Computed values

With r2SCAN+rVV10, we obtain for the etch step (*O)2Si(OH)2 + H2O(g) + H2O(g) → (*O)Si(OH)3 + *OH + H2O(g) (H2O breaking the Si-O back bond, with a second H2O as the proton's relay; once the site has reacted with 1 H2O) on amorphous SiO2 with 4.1 OH per nm² (at the Si that starts bonded to O at 1.62, O at 1.63, O at 1.63 and O at 1.64 Å, whose 1.63 Å bond breaks, 1.45 nm² cell) (remark: one patch of a glass that a learned potential made; one site of one small amorphous model; the surface is metastable, as it has a lower form) a highest occupied level of the slab relative to the vacuum level before reaction of -7.89 eV, a position of the slab's lowest empty level prior to reaction, with the vacuum level set to zero of -1.90 eV and a Δμ_⊥ per cell (initial surface → TS, outward positive) of 0.01 e Å.

Calculations on the etch step (*Si)3SiF + H2O(g) → (*Si)3Si(OH) + HF(g) (H2O replacing F) on F/Si(111) at a coverage of one F on every top-layer Si atom (1.15 nm² surface cell) with r2SCAN+rVV10 (remark: its k-points omit Γ, so the gap may be too wide) yield a highest occupied level of the slab relative to the vacuum level before reaction of -6.83 eV, a position of the slab's lowest empty level prior to reaction, with the vacuum level set to zero of -5.53 eV and an E_HOMO of the reacted slab (E_vac = 0, any gas product removed) of -6.49 eV.

With r2SCAN+rVV10, we obtain for a full inhibitor layer of ethanethiol (bound by EtSH + NH2* → C2H5S* + NH3) on amorphous Si3N4 with 4.3 NH2 and 4.3 NH per nm² (1.16 nm² cell, 3.4 molecules per nm²) (remark: one patch of a glass that a learned potential made; the slab has a lower form; this layer may not form) an energy of the highest occupied electronic state of the slab with respect to the vacuum level of -5.13 eV and an energy of the slab's lowest empty electronic level with the vacuum level at zero of -1.23 eV.

Calculations on H adsorbed on clean Ge(100)-p(2×2) with tilted dimers, 6.3 atoms/nm² (1.28 nm² surface cell) with HSE06//r2SCAN+rVV10 (remark: r2SCAN+rVV10 missed its lab check on level shifts) yield a valence band edge of the slab, referenced to the vacuum level of -5.10 eV and a lowest empty electronic level of the slab, measured from vacuum of -3.34 eV.